Simulation summary

crystal; space group; system; theory; remark; average volume per atom [Å³ per atom]
tetragonal Fe3Pd4Pt; I4/mmm; -; LDA; -; 13.3
orthorhombic TiIrO4; Pmmm; uniaxial strain ∥ [010]: +1%; GGA-PBE; -; 10.9
hexagonal CaCuP; P63/mmc; (0001) plane strained biaxially by +0.5%; GGA-PBEsol; doubtful: the cell may not be fully relaxed; 17.9
tetragonal Ti5Co11; P4mm; -; MACE-MPA-0 (machine-learned potential); -; 12.1
trigonal IrCo2; P3m1; P = 6 GPa; SevenNet-0 (machine-learned potential); -; 12.1
trigonal lanthanum lutetium oxide (LaLuO3); P3m1; (0001) plane strained biaxially by -2%; PET-OMat-S (machine-learned potential); -; 14.4
tetragonal Li5PH2; P4/mmm; -; PBE+D3; -; 13.1
tetragonal HgBa2Ca2Mn3O8; P4/mmm; -; LDA; -; 13.8